Computed values

| compound | symmetry | case | functional | remark | result |
|---|---|---|---|---|---|
| TiNb3O6 | R-3 | Cl on O's site, site 18f at 0.08 0.24 0.17 | DD-RSH-CAM | further charges may be stable | E(+/0) - E_VBM 0.99 eV; E_CBM - E(+/0) 0.52 eV |
| La4Si2O7S3 | I4_1/amd, tetragonal | vanadium replacing lanthanum, Wyckoff site 16h, x = 0, y = 0.01, z = 0.34 | r²SCAN with HSE06 band edges | further charges may be stable | E(2+/+) - E_VBM 0.09 eV |
| Mg6GeO8 | Fm-3m, cubic | lithium replacing magnesium | DD-RSH-CAM | further charges may be stable | E(+/0) - E_VBM 1.84 eV; E_CBM - E(+/0) 6.43 eV |
| wurtzite boron phosphide | - | interstitial boron | HSE06 hybrid DFT | further charges may be stable | E(+/-) - E_VBM 0.97 eV; E_CBM - E(+/-) 0.74 eV |
| cubic antiperovskite BiCa3N | - | carbon replacing nitrogen | HSE06 hybrid DFT | - | E(0/-) - E_VBM 0.52 eV; E_CBM - E(0/-) 0.53 eV |
| Sc2TeS2 | Immm, orthorhombic | interstitial scandium | HSE06 hybrid DFT | further charges may be stable | E(3+/2+) - E_VBM 0.86 eV; E_CBM - E(3+/2+) 0.66 eV |
| InMg2PN4 | Pmn2_1, orthorhombic | interstitial indium | r²SCAN with HSE06 band edges | further charges may be stable | E(3+/+) - E_VBM 2.40 eV; E_CBM - E(3+/+) 0.82 eV |
| Cu10Te4S13 | Cm, monoclinic | copper-on-tellurium antisite defect, on the 2a site, fractional coordinates 0.21, 0, 0.53 | HSE06 hybrid DFT | further charges may be stable | E(-/2-) - E_VBM 1.06 eV; E_CBM - E(-/2-) 0.19 eV |
| antimony selenide (Sb2Se3) | C2/m, monoclinic | fluorine replacing selenium, atomic position 4i: 0.12, 0, 0.96 | HSE06 hybrid DFT | - | E(+/-) - E_VBM 0.70 eV; E_CBM - E(+/-) 0.13 eV |
| NASICON-type RbSn2P3O12 | - | antimony replacing tin, Wyckoff position 6c at (0, 0, 0.34) | DD-RSH-CAM | - | E(+/-) - E_VBM 5.83 eV; E_CBM - E(+/-) 2.49 eV |
| ferroelectric orthorhombic hafnium oxide | - | selenium replacing oxygen, on the 4a site, fractional coordinates 0.13, 0.43, 0.36 | r²SCAN with HSE06 band edges | further charges may be stable | E(4+/2+) - E_VBM 1.34 eV; E(2+/0) - E_VBM 2.00 eV |
| CuKS | Pnma, orthorhombic | manganese replacing copper | r²SCAN+rVV10 with HSE06 band edges | - | E(+/0) - E_VBM 1.21 eV; E_CBM - E(+/0) 1.73 eV |
| α-tin selenide | - | selenium-site vacancy | DD-RSH-CAM | further charges may be stable | E(2+/0) - E_VBM 0.57 eV; E_CBM - E(2+/0) 0.40 eV |
| barium nitride hydride (Ba2NH) | R-3m, rhombohedral | sulfur replacing nitrogen | r²SCAN with HSE06 band edges | further charges may be stable | E(+/0) - E_VBM 1.98 eV; E_CBM - E(+/0) 0.00 eV |
| Sn2Zr3Se8 | C2/m, monoclinic | tin-on-zirconium antisite defect, on the 2a site, fractional coordinates 0, 0, 0 | HSE06 hybrid DFT | further charges may be stable | E(0/2-) - E_VBM 0.66 eV; E_CBM - E(0/2-) 0.24 eV |
| Nb2Mg3O8 | Cmce, orthorhombic | niobium-on-magnesium antisite defect, on the 4a site, fractional coordinates 0, 0, 0 | r²SCAN with HSE06 band edges | - | E(0/-) - E_VBM 5.16 eV; E_CBM - E(0/-) 0.96 eV; E(-/2-) - E_VBM 5.29 eV; E_CBM - E(-/2-) 0.82 eV; E(2-/3-) - E_VBM 5.82 eV; E_CBM - E(2-/3-) 0.29 eV |
| ScBiSr2O6 | P2_1/c, monoclinic | bismuth-site vacancy | DD-RSH-CAM | - | E(3+/2+) - E_VBM 2.13 eV; E_CBM - E(3+/2+) 2.88 eV; E(-/5-) - E_VBM 3.28 eV; E_CBM - E(-/5-) 1.72 eV |
| lead selenide (PbSe) | Cmcm, orthorhombic | selenium-site vacancy | DD-RSH-CAM | further charges may be stable | E(2+/0) - E_VBM 0.85 eV; E_CBM - E(2+/0) 0.36 eV |
| Cd5OS4 | I-4m2 | S on O's site | r²SCAN with HSE06 band edges | Its formation energy is below zero at every Fermi level, so either the crystal takes up this defect in bulk, or a competing phase that would limit it isn't listed | E(+/0) - E_VBM 0.17 eV |
| HfKS2F | P2_1/m, monoclinic | interstitial sulfur | r²SCAN with HSE06 band edges | - | E(2+/0) - E_VBM 0.39 eV; E_CBM - E(0/-) 0.07 eV; E_CBM - E(-/2-) 0.06 eV |
| LiCuO | I4/mmm | interstitial Li | HSE06 hybrid DFT | further charges may be stable | E(+/0) - E_VBM 1.07 eV; E_CBM - E(+/0) 1.23 eV |
| baddeleyite-type niobium oxynitride | - | carbon replacing oxygen | r²SCAN with HSE06 band edges | - | E(4+/2+) - E_VBM 1.56 eV; E_CBM - E(4+/2+) 1.21 eV |
| bixbyite indium oxide | - | interstitial potassium atom | r²SCAN with HSE06 band edges | - | E(+/0) - E_VBM 2.57 eV; E_CBM - E(+/0) 0.03 eV |
| diamond-cubic Ge | Fd-3m | Ga on Ge's site next to Ga on Ge's site | HSE06 hybrid DFT | - | E(0/-) - E_VBM 0.04 eV; E(-/2-) - E_VBM 0.22 eV |
| CdCu2SiSe3S | Cm, monoclinic | fluorine replacing selenium, on the 2a site, fractional coordinates 0.64, 0, 0.22 | DD-RSH-CAM | - | E(+/0) - E_VBM 2.00 eV; E_CBM - E(+/0) 0.18 eV |
| rhombohedral lanthanum aluminate | - | interstitial hydrogen atom | HSE06 hybrid DFT | - | E(+/-) - E_VBM 4.30 eV; E_CBM - E(+/-) 1.16 eV |
| CdSO4·H2O | P2_1/c, monoclinic | hydrogen-site vacancy, site multiplicity 4, Wyckoff letter e, coordinates 0.43 0.07 0.3 | r²SCAN with HSE06 band edges | - | E(+/0) - E_VBM 0.96 eV; E_CBM - E(+/0) 4.66 eV; E(0/-) - E_VBM 1.69 eV; E_CBM - E(0/-) 3.94 eV |
| Ag2SnGeS4 | Pmn21 | In on Sn's site | HSE06 hybrid DFT | - | E(+/0) - E_VBM 0.77 eV; E_CBM - E(+/0) 1.42 eV; E(0/-) - E_VBM 0.94 eV; E_CBM - E(0/-) 1.25 eV |
| K3SmP2O8 | P2_1/m, monoclinic | samarium-site vacancy | HSE06 hybrid DFT | By its imaginary polar vibration the perfect crystal would distort at 0 K, and these numbers are for the undistorted form; 4f levels left out | E(-/2-) - E_VBM 0.83 eV; E_CBM - E(-/2-) 6.01 eV |
| rhombohedral BaTiO3 | R3m | Ni on Ba's site | r²SCAN with HSE06 band edges | this method failed its lab check on such levels | E(2+/+) - E_VBM 0.85 eV |
| cubic boron arsenide | - | interstitial arsenic | HSE06 hybrid DFT | - | E(+/0) - E_VBM 0.36 eV; E_CBM - E(+/0) 1.47 eV; E(0/-) - E_VBM 0.94 eV; E_CBM - E(0/-) 0.89 eV |
| Zr6SrO2F22 | P6_3mc, hexagonal | niobium replacing zirconium, Wyckoff position 6c at (0.17, 0.83, 0.38) | r²SCAN with HSE06 band edges | The perfect crystal gains by a distortion that a defect or a carrier set off in another calculation, so it is probably unstable at 0 K, and these numbers are for the undistorted form | E(+/0) - E_VBM 4.53 eV; E_CBM - E(+/0) 2.24 eV; E_CBM - E(0/-) 0.80 eV |